First-principles data

Crystal  Space group  System  Theory  Remark  Result
(11-20)-oriented Ta2SrO6 surface  P-31m, trigonal  5.3 Å slab  HISS  -  electron affinity 1.66 eV
Al3B2P5  R3m, rhombohedral  -  GGA-PBEsol  -  computed widest gap near the Fermi level 0.673 eV; computed gap between filled and empty levels 0.673 eV
Al3LaGe2  P63/mmc, hexagonal  neutral Al-on-La antisite defect, 48-atom supercell, referenced to the pure elements  r2SCAN+rVV10  doubtful: it includes the strain energy of another functional's geometry  formation energy 4.51 eV
K2H2MnOF5  P21/m  S substituting for O, 1 in 4  r2SCAN meta-GGA  not the ground state  substitution energy 2.93 eV
PdPtTe2Se2  P21/c, monoclinic  -  r2SCAN meta-GGA  -  shortest distance between two atoms 2.574 Å
Sc3RhGaAl2Sn2  Amm2  -  r2SCAN meta-GGA  -  computed band gap 0.00 eV
Ag2Cr2TiSe6  P-31m  (10-11) surface, 8.3 Å film  HSE06 hybrid DFT  doubtful: it includes the strain energy of another functional's geometry  surface energy 0.54 J/m2
Sr3AsClBr2  P4/mmm, tetragonal  Se dopant on a Br site, site fraction 1/8  GGA-PBEsol  doubtful  net spin moment of the cell 0.068 μB; largest spin moment on one atom 0.005 μB
Fe2PtCo6  C2/m  -  GGA-PBEsol  -  formation energy -0.01 eV/atom
PtSnGe  F-43m, cubic  Al dopant on a Ge site, site fraction 1/8  r2SCAN+SOC  doubtful  density of states within about 0.4 eV of the Fermi level 0.326 states/eV per atom
MoTi2Ge2Si4  C222, orthorhombic  -  r2SCAN+SOC  -  formation energy -0.42 eV/atom
In3CuAg4  P3m1, trigonal  -  DFT-LDA  doubtful: it includes the strain energy of another functional's geometry  formation energy 0.10 eV/atom